## NbSnS4 (P2/m), 2D slab, 1 monolayer
optB88-vdW results
density of states within about 0.2 eV of the Fermi energy: 0.473 states/eV per atom

## SrCaMg2O8 (P-1)
SevenNet-0 (machine-learned potential) results
shear modulus (VRH average): 33.14 GPa
polycrystalline Young's modulus (Hill): 87.14 GPa
highest Γ-point phonon frequency of the simulation cell: 882.9 cm⁻¹
ΔE_mix vs. P21/c CaMgO4 and P21/c SrMgO4: -3.798 meV per atom
isotropic Poisson ratio (VRH): 0.315
aggregate compressional wave velocity V_P: 5.870 km/s

## GaAlN2 (010) surface (Pmc2_1), film 16.5 angstroms in thickness
HSE06@PBE results
calculated E_g: 3.44 eV

## W3Mo (Cmmm)
PBE results
mean atomic volume: 16.1 Å³ per atom

## HfPtSi2 (010) surface (Pmn2_1), film 11.5 angstroms in thickness
PBE results
avg. NN distance r_NN: 2.541 angstrom
slab thickness d between the centres of the outermost atoms: 10.17 angstrom
minimum nearest-neighbour distance: 2.364 angstrom

## SiGe (11-20) surface (P3m1), H-terminated 7.9 Å slab
r²SCAN results
ionization potential: 4.70 eV

## K2PtC2, (11-20) surface slab, slab thickness of about 10 Å, surface indexed in the ordered cell
TPSS results
calculated E_g: 0.64 eV

## Hg5Se2Te3 (100) surface (C2), film 15.4 angstroms in thickness
revPBE results
ionization potential: 5.25 eV